Simulation summary

ωB97M-V/SMD//B3LYP-D4 gives the aqueous cleavage of the Si-C bond of SiF₃-CH₂F (a cluster model of a low-k film, as made or after a plasma) by acid hydrolysis with H₃O⁺ (3 additional explicit water molecules, 1 M etchant, associative mechanism) (remark: this method missed its lab check; probably too high, as the hydronium must stay beside the bond) an electronic energy of the reactant complex relative to the separated reactants of -21.3 kJ/mol, an electronic energy of the first transition state relative to the separated reactants (Si-O forms and H transfer) of -19.8 kJ/mol, an electronic energy of the first intermediate relative to the separated reactants (adduct) of -31.6 kJ/mol, an electronic energy of the second transition state relative to the separated reactants (2 H transfers) of -9.3 kJ/mol, an electronic energy of the second intermediate relative to the separated reactants (adduct) of -22.0 kJ/mol and an electronic energy of the third transition state relative to the separated reactants (Si-O forms, Si-C breaks and H transfer) of 103.1 kJ/mol.

ωB97M-V/SMD//B3LYP-D4 gives the aqueous oxidation of the Si-H bond of Si(OH)-H on an edge of a ten-atom cage cut from silicon and capped with H, as on a (100) face (a cluster model of silicon) by H2O2 with F⁻ (3 extra waters included explicitly, relative to the preassociated etchant at 1 M, multistep oxidation path) (remark: this method missed its lab check) an electronic energy of the reactant complex relative to the separated reactants of -47.6 kJ/mol, an electronic energy of the first transition state relative to the separated reactants (Si-O forms and H transfer) of 0.1 kJ/mol, an electronic energy of the intermediate relative to the separated reactants (adduct) of -9.5 kJ/mol, an electronic energy of the second transition state relative to the separated reactants (H-O forms, Si-H breaks, O-O breaks and H transfer) of 44.2 kJ/mol and an electronic energy of the product complex relative to the separated reactants of -497.2 kJ/mol.

ωB97M-V/SMD//B3LYP-D4 predicts that H₂SO₅-induced Ge–Ge bond oxidation in a GeH(GeH₃)₂-GeH₃ cluster modeling elemental Ge under aqueous conditions (1 mol dm⁻³ preassociated etchant, 3 further water molecules treated explicitly, oxidation in one elementary step) (remark: this method missed its lab check) has an electronic energy of the reactant complex relative to the separated reactants of -28.6 kJ/mol and an electronic energy of the product complex relative to the separated reactants of -409.4 kJ/mol.

ωB97M-V/SMD//B3LYP-D4 predicts that NH₃-assisted hydrolysis of the Ge–Si bond in the SiGe cluster model GeH₂(OH)-SiH₃ in aqueous solution (3 more waters included explicitly, 1 mol dm⁻³ etchant, proceeds directly with no adduct) (remark: this method missed its lab check) has an electronic energy of the reactant complex relative to the separated reactants of -30.1 kJ/mol, an electronic energy of the first transition state relative to the separated reactants (Ge-O forms, Ge-Si breaks and H transfer) of 69.9 kJ/mol, an electronic energy of the intermediate relative to the separated reactants (with the bond broken and a new group on the center) of 50.7 kJ/mol, an electronic energy of the second transition state relative to the separated reactants (H transfer) of 74.1 kJ/mol and an electronic energy of the product complex relative to the separated reactants of -50.2 kJ/mol.